Simulation summary

According to DFT (r2SCAN), MgPdPt3 (space group P21/m) has a mean Mg Bader volume of 5.0 Å3, a mean Pd Bader volume of 16.4 Å3 and a mean Pt Bader volume of 18.3 Å3.

According to DFT (r2SCAN), Ag₃IrSc₄ (space group P4/mmm, No. 123) has a lightness in the CIE L*a*b* color space of 67, an a* value of 8, a b* of 4 and a CIELAB chroma C* of 9.

According to DFT (r2SCAN), MoTi₂Ge (space group P4/mmm, No. 123) has a position of the reflectivity dip of 410 nm and a reflectivity at the dip of 52 %.

According to DFT (r2SCAN), AlZrGe (space group Cmcm, No. 63) has a ρλ along the worst axis of 16.7 ×10⁻¹⁶ Ω m².